Computed values

Crystal & Symmetry & System & experimental value & Functional & Result \\
\hline
V2NiCu & Cmme & - & - & r2SCAN meta-GGA & theoretical density 7.77 g/cm3; energy above the lowest-energy combination of other phases 42 meV per atom; E$_{coh}$ 4.57 eV per atom; density of states at the Fermi level 0.76 per eV per atom \\
ZrReSi & P4/nmm, no. 129 & - & - & r2SCAN meta-GGA & theoretical density 10.01 g/cm3; energy above the lowest-energy combination of other phases 246 meV per atom; E$_{coh}$ 6.55 eV per atom; density of states at the Fermi level 0.81 per eV per atom \\
FeInGaAlO6 & P3m1 & - & - & r2SCAN+U & theoretical density 5.65 g/cm3; energy above the lowest-energy combination of other phases 83 meV per atom \\
HfP$_{2}$Se$_{6}$ & P4$_{2}$/m, no. 84 & - & - & r2SCAN+rVV10 & theoretical density 4.91 g/cm3; E$_{coh}$ 3.88 eV per atom \\
Cu$_{3}$FeO$_{3}$ & Amm2, no. 38 & - & - & r2SCAN+U & theoretical density 6.47 g/cm3; energy above the lowest-energy combination of other phases 162 meV per atom \\
In$_{2}$Se$_{3}$ & R3m, no. 160 & spin polarization neglected & In2Se3 (phase not stated): density 5.67 g/cm³ (300 K), cohesive energy 3.05 eV per atom (heats of formation) & r2SCAN+rVV10 & theoretical density 5.68 g/cm3; E$_{coh}$ 3.36 eV per atom \\
Sr$_{2}$ZnSiS$_{5}$ & P4/nmm, no. 129 & - & - & r2SCAN meta-GGA & theoretical density 2.97 g/cm3; energy above the lowest-energy combination of other phases 224 meV per atom; E$_{coh}$ 4.13 eV per atom \\
BeAl$_{2}$Sn$_{2}$N$_{4}$ & P2$_{1}$/m, no. 11 & - & - & r2SCAN+rVV10 & theoretical density 5.10 g/cm3; energy above the lowest-energy combination of other phases 75 meV per atom; E$_{coh}$ 5.08 eV per atom; density of states at the Fermi level 0.04 per eV per atom \\
BaMnTaO$_{5}$ & P$\bar{1}$, no. 2 & - & - & r2SCAN+U & theoretical density 7.44 g/cm3; energy above the lowest-energy combination of other phases 17 meV per atom \\
LaCoSi$_{2}$ & R$\bar{3}$m, no. 166 & - & - & r2SCAN meta-GGA & theoretical density 5.88 g/cm3; energy above the lowest-energy combination of other phases -29 meV per atom; E$_{coh}$ 5.20 eV per atom; density of states at the Fermi level 0.42 per eV per atom \\
Hf$_{3}$Tc$_{4}$Zn & Im$\bar{3}$m, no. 229 & - & - & r2SCAN meta-GGA & theoretical density 12.59 g/cm3; energy above the lowest-energy combination of other phases 160 meV per atom; E$_{coh}$ 5.96 eV per atom; density of states at the Fermi level 0.86 per eV per atom \\
Nb2V5MnSiB4 & I4cm & - & - & r2SCAN meta-GGA & theoretical density 6.48 g/cm3; E$_{coh}$ 5.99 eV per atom; density of states at the Fermi level 0.317 per eV per atom \\
Ca$_{2}$Bi$_{2}$(PO$_{4}$)$_{3}$Cl & P1, no. 1 & - & - & r2SCAN+rVV10 & theoretical density 4.78 g/cm3; E$_{coh}$ 5.29 eV per atom \\
AgIn$_{2}$AsTe$_{2}$ & I$\bar{4}$m2, no. 119 & - & - & r2SCAN+rVV10 & theoretical density 5.85 g/cm3; energy above the lowest-energy combination of other phases 12 meV per atom; E$_{coh}$ 3.08 eV per atom \\
Zr5Se8 & Cm & - & - & r2SCAN+rVV10 & theoretical density 5.88 g/cm3; energy above the lowest-energy combination of other phases 78 meV per atom; E$_{coh}$ 5.46 eV per atom; density of states at the Fermi level 0.45 per eV per atom \\
ZrAu2AsP & P21/m & - & - & r2SCAN+rVV10 & theoretical density 11.08 g/cm3; energy above the lowest-energy combination of other phases 47 meV per atom; E$_{coh}$ 4.63 eV per atom; density of states at the Fermi level 0.25 per eV per atom \\